At the r2SCAN meta-GGA level, a P substitutional on Se (next to 1 Ga and 3 Zn) in AgZn2GaSe4 (Pm) (substitution level 1/16) shows a substitutional energy of 1.1 eV.
At the PET-MAD-S 1.6 (machine-learned potential) level, a Cl substitutional on S (next to 3 Sn) in ZrSn3S4Se4 (C2/m) (substitution level 1/8) shows a substitutional energy of -1.0 eV.
According to MS-PBEl, a Zr substitutional on Hf (site 2 of 4) in ordered Hf4.5Ti0.5In (P4/mmm) (substitution level 1/18) has a substitutional energy of -0.1 eV.
According to r2SCAN+SOC, a Pb substitutional on Zr (site 3 of 4) in HfZr4CN4 (I4mm) (substitution level 1/20) has a substitutional energy of 7.2 eV.
According to vdW-DF-cx, a Mg substitutional on In in Cu2In (Fd-3m) (substitution level 1/8) (remark: doubtful: it includes the strain energy of another functional's geometry) has a substitutional energy of -0.5 eV.
At the DFT (PBEsol) level, a Sr substitutional on Ca in Ca2RhPt3Si4 (C222) (substitution level 1/6) shows a substitutional energy of 0.3 eV.
At the HSE06 hybrid DFT level, a K substitutional on Ba in BaP3 (P21/c) (substitution level 1/8) (remark: doubtful: it includes the strain energy of another functional's geometry) shows a substitutional energy of 2.6 eV.
According to SevenNet-l3i5 (machine-learned potential), a Fe substitutional on Cu in wurtzite-stannite copper zinc germanium sulfide (Pmn21) (substitution level 1/8) has a substitutional energy of 0.3 eV.